- SnCl₄ on amorphous Al₂O₃ with 7.2 OH/nm², not dissociated, surface concentration 0.90E14 cm-2: r2SCAN+rVV10 (remark: one small patch, and a learned potential made the glass; the surface is metastable, as it has a lower form) shortest bond from adsorbate Sn to surface O 2.20 Å, largest change in Sn-Cl bond length on adsorption 0.096 Å